{"formula": "SnO2 (P42/mnm) doped on the O site at an atomic ratio F/(F+O) of 2.08% (1.1×10²¹ cm⁻³)", "case": "periodic array of neutral dopants, at the undoped r2SCAN lattice, site symmetry mm2", "xc": "DFT (r2SCAN)", "remark": "not checked against measurements", "interatomic distance from F averaged over its first nearest neighbors (1NN) [Å]": 2.196, "smallest first-neighbour distance around fluorine [Å]": 2.170, "longest F nearest-neighbor bond length [Å]": 2.209, "F displacement from the substitutional site [Å]": 0.02, "mean radius R1 of the replaced atom's first coordination shell in the dopant-free host [Å]": 2.064}
{"formula": "SnO2:F (P42/mnm, 1.04% of O sites, [F] = 5.7×10²⁰ cm⁻³)", "case": "periodic array of neutral dopants, at the undoped r2SCAN lattice, site symmetry mm2", "xc": "DFT (r2SCAN)", "remark": "not checked against measurements", "interatomic distance from F averaged over its first nearest neighbors (1NN) [Å]": 2.201, "smallest first-neighbour distance around fluorine [Å]": 2.178, "longest F nearest-neighbor bond length [Å]": 2.212, "F displacement from the substitutional site [Å]": 0.02, "mean radius R1 of the replaced atom's first coordination shell in the dopant-free host [Å]": 2.064}
{"formula": "F-doped InGaZnO4 (R3m, 6.25% of O sites substituted, 3.1×10²¹ cm⁻³)", "case": "crystal with Ga and Zn in separate layers, periodic array of neutral dopants, site beside 1 Ga and 3 Zn, at the undoped r2SCAN lattice, site symmetry 3m", "xc": "DFT (r2SCAN)", "remark": "not checked against measurements; another form is close in energy, and other methods may prefer it", "interatomic distance from F averaged over its first nearest neighbors (1NN) [Å]": 2.142, "smallest first-neighbour distance around fluorine [Å]": 2.072, "longest F nearest-neighbor bond length [Å]": 2.353, "F displacement from the substitutional site [Å]": 0.19, "mean radius R1 of the replaced atom's first coordination shell in the dopant-free host [Å]": 1.988, "mean Δa/a0 (free cell) [%]": 0.683}